{"formula": "cubic barium iridium oxide Ba2IrO6", "sg": "No. 225", "xc": "r²SCAN", "magnetic moment at the Ir site [μB]": 0.30, "magnetic moment at the O site [μB]": 0.05}
{"formula": "orthorhombic titanium telluride Ti2Te", "sg": "No. 58", "xc": "r²SCAN", "mean atoms-in-molecules (AIM) basin volume for Ti [Å3]": 14.2, "mean atoms-in-molecules (AIM) basin volume for Te [Å3]": 29.4}
{"formula": "hexagonal zirconium ruthenium phosphide ZrRu6P4", "sg": "No. 187", "xc": "r²SCAN", "mean Bader charge on zirconium atoms [e]": 1.82, "mean Bader charge on ruthenium atoms [e]": -0.06, "mean Bader charge on phosphorus atoms [e]": -0.36}
{"formula": "Cs2KMoCl6", "sg": "Fm-3m", "xc": "HSE06", "magnitude of the largest Mo magnetic moment within atomic spheres [μB]": 2.10}
{"formula": "YZrSi", "sg": "P4/nmm", "xc": "r²SCAN", "closest Zr–Si contact distance [Å]": 2.90, "closest Y–Si contact distance [Å]": 3.05}
{"formula": "monoclinic C6H4BrNO2Pb", "sg": "No. 15", "xc": "r2SCAN+rVV10", "energy above hull (E_hull) [meV per atom]": 196, "energy of cohesion [eV per atom]": 5.10, "calculated density [g/cm3]": 3.55, "ΔE_f with SOC [eV per atom]": -0.371}
{"formula": "orthorhombic La2Zn intermetallic", "sg": "No. 62", "xc": "r²SCAN", "mean Bader charge on lanthanum atoms [e]": 0.79, "mean Bader charge on zinc atoms [e]": -1.58}
{"formula": "hexagonal Ca2La3Sn3 intermetallic", "sg": "No. 193", "xc": "r²SCAN", "closest La–Sn contact distance [Å]": 3.22, "closest Ca–Sn contact distance [Å]": 3.42}
{"formula": "tetragonal CoRh2Al4 intermetallic", "sg": "No. 123", "xc": "r²SCAN", "unscreened Drude plasma frequency ħω_p [eV]": 4.75, "smallest eigenvalue of the unscreened plasma frequency tensor [eV]": 3.77, "lowest plasmon energy ħω_pl [eV]": 18.64, "Q_LSP (−ε′/ε″) at 633 nm": 0.25, "solar absorptance of an opaque sample [%]": 39, "visible light transmission (VLT) through a 10 nm film [%]": 32}
{"formula": "hexagonal calcium rhenium hydride Ca3ReH7", "sg": "No. 194", "xc": "r2SCAN shifted to the HSE06 gap", "static refractive index n(0)": 2.11, "optical permittivity ε_opt": 4.44, "n(589 nm)": 2.23, "birefringence in the long-wavelength limit": 0.001, "birefringence at 589 nm": 0.010, "E_onset (direct absorption, α = 1/μm) [eV]": 2.64}
{"formula": "triclinic lithium thallium silver fluoride LiTl2AgF8", "sg": "No. 2", "xc": "r²SCAN", "closest Li–F contact distance [Å]": 1.82, "closest Tl–F contact distance [Å]": 2.15, "closest Ag–F contact distance [Å]": 2.35}
{"formula": "trigonal lutetium trifluoride", "sg": "No. 164", "xc": "r²SCAN", "Lu 5d PDOS per atom integrated over occupied states": 0.9, "barycentre of the filled part of the Lu 5d band referenced to the valence band edge E_v [eV]": -3.12, "Lu 4f PDOS per atom integrated over occupied states": 14, "barycentre of the filled part of the Lu 4f band referenced to the valence band edge E_v [eV]": -0.74, "F 2p PDOS per atom integrated over occupied states": 5.6, "barycentre of the filled part of the F 2p band referenced to the valence band edge E_v [eV]": -2.34}